r2SCAN+rVV10 predicts that Fe_4 on F-terminated TiN(111), F filling every site of the next N layer (before reaction with the surface) (remark: this method missed its lab check; rests on an intact structure that is metastable against reacting with the surface; an idealized termination) has an energy of the heaped or upright form less the flat-lying form of -0.35 eV.

r2SCAN+rVV10 predicts that a 2-atom Nb cluster on bare MgO(100) (unreacted with the surface) (remark: this method missed its lab check; the heaped form may be barely stable, or a saddle) has an energy of the heaped or upright form less the flat-lying form of 1.58 eV.

PBEsol predicts that Re5/Ag(111) (before reaction with the surface) (remark: the same calculation in r2SCAN+rVV10 missed its lab check; rests on an intact structure that is metastable against reacting with the surface; the flat form isn't level) has an energy of the heaped or upright form less the flat-lying form of -1.09 eV.

rev-vdW-DF2 predicts that magnesium cluster (n = 4) on a monolayer MoSe2 support (before reaction with the surface) (remark: the same calculation in r2SCAN+rVV10 missed its lab check; a larger cell may hold a lower, longer shape) has an energy of the heaped or upright form less the flat-lying form of 0.18 eV.

PBEsol predicts that Mg4/Rh(111) (before reaction with the surface) (remark: the same calculation in r2SCAN+rVV10 missed its lab check) has an energy of the heaped or upright form less the flat-lying form of 1.86 eV.

rev-vdW-DF2 gives a 4-atom Sn cluster on CH3-terminated Si(111), with one CH3 per top-layer Si atom (before reaction with the surface) (remark: the same calculation in r2SCAN+rVV10 missed its lab check) an energy of the heaped or upright form less the flat-lying form of 0.19 eV.

r2SCAN+rVV10 gives tantalum cluster (n = 6) on a monolayer MoTe2 support (before reaction with the surface) (remark: this method missed its lab check; the program warned about an electronic state; the flat form isn't level) an energy of the heaped or upright form less the flat-lying form of -3.23 eV.

r2SCAN+rVV10 predicts that a 5-atom Co cluster on the β-Si3N4(10-10) surface with NH2 and NH groups at 4.5 and 4.5 per nm², respectively (before reaction with the surface) (remark: this method missed its lab check; may include a change of the surface itself; rests on an intact structure that is metastable against reacting with the surface; the program warned about an electronic state; the flat form isn't level) has an energy of the heaped or upright form less the flat-lying form of -1.29 eV.